First-principles data

Formula	Space group	Functional	net magnetic moment μ [μB/atom]
antiperovskite Ni3InN	-	r2SCAN+rVV10	0.00
Chevrel MgMo6Se8	-	r²SCAN	0.00
orthorhombic Cs2Mn3Te4	No. 72	PBE	0.00
monoclinic Li2CoFe3O8	No. 13	r²SCAN	0.07
tetragonal Zr5Os3C	No. 129	r²SCAN	0.00
Fe2CoIr	P4/mmm	r2SCAN+rVV10	2.28
cubic LiTl2AlCl6	No. 225	r2SCAN+rVV10	0.00
rhombohedral LiZn4Sb3	No. 166	PBE	0.00
YCl2F	P63/mmc	rev-vdW-DF2	0.00
tetragonal Li2SrAs	No. 129	r2SCAN+rVV10	0.00
monoclinic Rb2ZnSiTe4	No. 5	r²SCAN	0.00
rhombohedral Ra2WMoO6	No. 166	r2SCAN+U	0.20